DFT results

r2SCAN meta-GGA run on Sc2InN (P63/mmc), neutral N vacancy, N-rich finished: ΔEf = 5.09 eV
r2SCAN+rVV10 run on BaDyCuTe3 (Cmcm, #63), neutral vacancy on the Cu sublattice, Cu-rich finished: ΔEf = 0.39 eV
r2SCAN meta-GGA run on B2 LuZn (Pm-3m, #221), neutral vacancy on the Zn sublattice, Zn-rich finished: ΔEf = 1.60 eV
r2SCAN meta-GGA run on TaCoNi2 (Amm2, #38), neutral vacancy on the Ni sublattice, Ni-rich finished: ΔEf = 1.82 eV